Calculated properties

With DFT-HSE06, we obtain for the NbNiGe(001) surface (I4/mmm) (film 6.4 angstroms in thickness) (remark: doubtful: it includes the strain energy of another functional's geometry) an E_surf of 2.1 J/m2.